Simulation summary

Calculations on an In atom (with a share of the trapped electrons; neighbours O at 2.15, 2.23, 2.31, 2.31 and 2.34 Å; nearest metal In at 2.81 Å; 2.98 Å from the defect) at interstitial H (charge -1; as a hydroxyl; nearest metals Zn at 2.2 Å, Zn at 2.3 Å, Ga at 2.4 Å, In at 2.7 Å and In at 3.0 Å) in amorphous form of InGaZnO₄ with HSE06 ΔSCF on r2SCAN geometries (remark: not checked against measurements; a learned potential made the glass; it may ionize in a larger cell; metals trap two of the electrons, and in HSE06 such forms are almost never as stable as charge +1; includes a lasting rearrangement of the glass; without the cell's charged background, about 0.2 eV higher per unit of positive charge) yield an In 3d binding energy relative to the average for indium in the defect-free film of -0.76 eV.